First-principles data

- H adatom on the Ir(111) surface with an initial P areal density of 5.0 nm⁻², surface cell area 1.61 nm²: rev-vdW-DF2 (remark: this method missed its lab check on clean surfaces) formation energy (against H2(g)) -0.40 eV
- substrate-free HfO₂ film with a thickness of 8 cation layers, cut parallel to the (011) plane of the polar Pca21 crystal, polar axis [001], coverage of 3 H₂O per 37 Å² on each face, with 1 H⁺ per 37 Å² shifted from the positive face to the negative face: PBEsol on r2SCAN+rVV10 geometries (remark: not checked against measurements) surface energy (mean of both faces, relative to the crystal and free H2O at 0 K) -0.25 J/m², energy relative to the bulk monoclinic (P21/c) phase and free H2O at 0 K -11.4 meV per cation, energy of the crystal that it was cut from relative to the bulk monoclinic (P21/c) phase 60.0 meV per cation
- magnesium- and hafnium-codoped wurtzite AlN, with 4.17% and 4.17% of cation sites occupied, respectively, relaxed lattice parameters and positions (zero stress), one Al₄₄Mg₂Hf₂N₄₈ SQS, no configurational averaging: PBEsol (remark: the same calculation in r2SCAN+rVV10 missed its lab check) optical permittivity perpendicular to c 4.69, optical permittivity along c 4.96
- bixbyite indium(III) oxide (Ia-3, no. 206), copper interstitial (Cuᵢ), charge state +1: HSE06 distance from Cu to In (the 2nd to 4th nearest In) 2.59 Å, stretching force constant between Cu and In (the 2nd to 4th nearest In) 4.4 eV/Å²
- ZrCl₄ on the bare ruthenium (0001) surface, non-dissociative adsorption, θ = 0.99 nm⁻²: vdW-DF2 shortest bond from adsorbate Zr to surface Ru 2.47 Å
- gas-phase dissociative ionization e⁻ + InMe2(NH3) → InMe(NH3) + CH3⁺ + 2 e⁻: CCSD(T)//ωB97X-D3(BJ) (remark: not checked against measurements) thermochemical threshold energy at 0 K 11.04 eV
- isolated H⁰–Re⁰ atom pair, zero of energy at infinitely separated atoms, lowest electronic state obtained: scalar-relativistic CCSD(T) (remark: not checked against measurements) interaction energy (0.07 Å apart) 8174.5 eV, interaction energy (0.1 Å apart) 4656.7 eV, interaction energy (0.125 Å apart) 3189.6 eV, interaction energy (0.15 Å apart) 2285.5 eV, interaction energy (0.2 Å apart) 1270.9 eV, interaction energy (0.25 Å apart) 770.7 eV
- (110) face of bcc molybdenum carrying 8.0 N atoms/nm² annealed from a random as-deposited configuration, sample-averaged (N = 2), 112 Å² surface area per cell: r2SCAN mean Mo-N bond length between added atoms and the substrate 2.02 Å